DFT results

DFT (PBEsol) run on In2BiSe2S2 (space group Imma) finished: density of electronic states g(E) within roughly 0.4 eV on either side of the Fermi level = 0.246 states/eV per atom
PET-OMat-S (machine-learned potential) run on As4In6PSb (space group P3m1), Pb substitutional on In (Pb_In) (site 4 of 6), 1 in every 18 substituted finished: substitution energy = 0.86 eV
DFT (PBEsol) run on UNi4Zn (space group F-43m), Li substituting for Zn, 1 in 4 finished: substitution energy = 0.51 eV
DFT (PBEsol) run on NiTe (space group R3m), P substitutional on Te (P_Te), 1 in every 15 substituted finished: substitution energy = -0.02 eV
HSEsol run on AlMgNiRu (space group F-43m), neutral Al on the Ni site (Al_Ni), 32-atom supercell finished: density of electronic states g(E) within roughly 0.4 eV on either side of the Fermi level = 0.213 states/eV per atom
hybrid DFT (HSE06) run on Co5Ga4Al (space group P4/mmm), (101) surface, 5.6 Å film finished: density of electronic states g(E) within roughly 0.2 eV on either side of the Fermi level = 0.228 states/eV per atom, electron spin polarization in an energy window around EF = 1.57 %, largest on-site spin moment = 1.820 μB
DFT (PBEsol) run on Si2Te2TiZr (space group P4mm) finished: elastic stiffness c33 = 72.09 GPa, elastic stiffness c44 = 67.95 GPa, isotropic Poisson ratio (VRH) = 0.198, longitudinal wave velocity of the polycrystalline aggregate = 5.063 km s⁻¹, polycrystalline transverse sound velocity = 3.107 km s⁻¹, θD from the mean sound velocity = 378.9 K
hybrid DFT (HSE06) run on FePtNi (space group C2), (100) surface, 8.5 Å film finished: density of electronic states g(E) within roughly 0.2 eV on either side of the Fermi level = 0.296 states/eV per atom, electron spin polarization in an energy window around EF = -21.78 %, largest on-site spin moment = 3.551 μB
r2SCAN+SOC run on InIr2Zr (space group P4/mmm) finished: density of electronic states g(E) within roughly 0.4 eV on either side of the Fermi level = 0.365 states/eV per atom
DFT (r2SCAN) run on Ru8GeSi7 (space group P4/mmm), neutral Si vacancy (site 1 of 5), 32-atom cell finished: average outward movement of the atoms coordinating the defect site = 0.027 angstrom, largest displacement of a host atom = 0.125 angstrom
DFT (r2SCAN) run on Ba2CaO6Ru (space group Fm-3m) (remark: not the ground state) finished: elastic stiffness c44 = 52.18 GPa, largest on-site spin moment = 1.202 μB, isotropic Poisson ratio (VRH) = 0.287, longitudinal wave velocity of the polycrystalline aggregate = 5.897 km s⁻¹, polycrystalline transverse sound velocity = 3.221 km s⁻¹, θD from the mean sound velocity = 438.4 K
PET-OMat-S (machine-learned potential) run on Sr3Ag11 (space group C2/m), Hf substituting for Sr (16-fold site), 1 in 6 finished: substitution energy = 2.19 eV